Simulation summary

compound; system; method; remark; log10 of the backward rate constant (s⁻¹) at 250 °C; log10 of the probability of reaction per gas-surface collision at 250 °C
clean (110) facet of W; "reaction C8H17S* + H2O → OctSH + OH* at a full inhibitor layer of 1-octanethiol (bound by OctSH → C8H17S* + ½ H2; 6.1 per nm²), 1.48 nm² surface unit cell, gas-phase pressure of 10 Pa"; transition-state theory on optB88-vdW//r²SCAN+rVV10; "r2SCAN+rVV10 missed its lab check on layers' densities and losses; a higher saddle may lie on the way"; 10.5; -21.0